## ZrGeSi (Cmcm), spin-orbit: if heavy
phonons alone in r2SCAN, at 300 K results
phonon-limited resistivity at 300 K in r2SCAN, with any correction for spin-orbit coupling: 20.83 μΩ cm
mean free path of electrons at 300 K in r2SCAN, with any correction for spin-orbit coupling: 14.6 nm